According to RPBE, a neutral vacant tin site (Va_Sn) (next to 4 Sn) in Ge1 Sn7 (space group #215) (32-site supercell) has a density of states within about 0.4 eV of the Fermi level of 0.324 states/eV per atom. According to PBEsol, the (11-20) surface of TiSnSe (space group P3m1) (6.7 Å film) has a density of states within about 0.2 eV of the Fermi level of 0.793 states/eV per atom. According to PBE+D3, an atomically thin sheet of epsilon-InSe (space group #187) (1L) has a cleavage energy of 0.29 J/m². Experiment gives Hf1 O2 (phase not stated) a band gap of 6.0 eV. According to HSE06@PBE, Hf1 O2 (space group #29) has a calculated band gap of 6.30 eV. According to LDA, a neutral silicon-on-germanium antisite (Si_Ge) in Ge3 N8 Si3 (space group #174) (vs. pure elements, 28 atoms/cell) has a formation energy of -2.49 eV. According to MACE-MPA-0 (machine-learned potential), Cs3Cu2AuZr3N6 (space group C222) (remark: doubtful: the cell and its end members may not have kept one structure) has an energy of mixing from CsCuZrN2 and CsAuZrN2 in the P-4m2 structure of -9.001 meV/atom. At the PBE+D3(BJ) level, an atomically thin sheet of Bi1 Sb3 Se3 Te3 (space group #8) (2L) (remark: doubtful) shows an electron affinity of 4.89 eV. At the LDA level, a neutral antimony-on-gallium antisite (Sb_Ga) (site 1 of 2) in Al2 Ga2 In1 Sb5 (space group #8) (30-site supercell) shows a net spin moment of the cell of 0.000 μB and a largest spin moment on one atom of 0.000 μB. Measurements on bulk Si (diamond, Fd-3m) find a smallest direct gap of 3.4 eV (approximate). At the LDA level, the (1 1 0) Si surface (hydrogen-terminated film, 5.8 Å thick) shows a calculated smallest direct gap of 1.405 eV. According to PBE, the (11-20) surface of Be2YN2Br (space group P-6m2) (4.7 Å film) (remark: doubtful: the cells may differ in a second way, such as a distortion that only some of them made, so their differences needn't come from the stated change) has a surface energy of 0.15 J/m². According to PBEsol, a (111)-oriented film of Ag3 Zn1 (≈9 Å thick, Ag → Sn substitution at the outermost Ag sites) has a mean distance to the nearest neighbour of 2.765 Å, a height between the outermost atoms of 7.536 Å and a distance from a replaced site to the nearest atom of the rest of the film of 2.863 Å. According to PBEsol0, SnGe2O6 (space group C2) (remark: doubtful: it includes the strain energy of another functional's geometry) has an energy of mixing from GeO2 and SnO2 in the P3221 structure of -9.516 meV/atom. According to PBEsol, a neutral interstitial hydrogen atom (Hᵢ) in Co1 Ni1 Si4 (space group #166) (vs. pure elements, 24 atoms/cell) has a formation energy of 1.02 eV. At the PBE level, a selenium dopant on a chlorine site (Se_Cl) (next to 3 Ca and 3 Sr) in Ba1 Ca2 Cl2 N2 Sr1 (space group #160) (1/8 substitution) shows a calculated widest gap near the Fermi level of 1.872 eV and a calculated gap between filled and empty levels of 0.000 eV. At the GFN1-xTB (tight binding) level, a neutral vacant carbon site (Va_C) in C1 Ge2 Si3 (space group #119) (30-site supercell) shows a density of states within about 0.4 eV of the Fermi level of 0.256 states/eV per atom. According to PBE+D3(BJ), an atomically thin sheet of δ-GaSe (3L) has a hole mass (harmonic mean over directions) of 1.773 m_e.